First-principles data

Task: estimate the DFT (r2SCAN) result for VO2F [P212121].
Answer: cell volume per atom 13 A^3/atom

Q: What does hybrid DFT (HSE06) give for Ca2Au2SbP [P3m1]?
A: The calculated bandgap energy is 0.0 eV.

Task: estimate the r2SCAN+rVV10 result for HgO2 [Pbca].
Answer: me* along a 0.25 m_0, electron effective mass along c 0.92 m_0 and electron m* (∥ b) 1.1 m_0

Task: estimate the DFT (r2SCAN) result for Li8PbSn2 [R-3m].
Answer: C_abs/V of a small sphere in water (400–700 nm) 14 μm²/μm³ and C_abs/V of a small sphere in water (700–1350 nm) 13 μm²/μm³